DFT results

- V_O near the interfaces of SiO2 on the two polar faces of 4H-SiC, 0.7 Å into the amorphous SiO2 from interface 2, the C face, (000-1), of 4H-SiC against SiO2: r2SCAN meta-GGA (remark: one site in one model; one charge is only metastable; the same calculation in HSE06 missed its lab check) transition level above valence band of 4H-SiC (+1/0) -0.93 eV, transition level above valence band of 4H-SiC (0/-1) 3.38 eV